DFT results

TiVS2, (010) film, about 12 Å thick (on the ordered crystal's own axes) by PBEsol => theoretical band-gap energy 0.00 eV
W2SSeTe2 (P3m1), neutral H interstitial, 24-atom cell, from the pure elements by LDA (remark: doubtful: it includes the strain energy of another functional's geometry) => ΔEf 0.88 eV
Th2Ga(100) surface (I4/mcm), 11.2 Å slab by r²SCAN+D4 => work function φ 2.80 eV
CoNiSi2(001) surface (P21), 4.4 Å slab by revPBE => work function φ 4.52 eV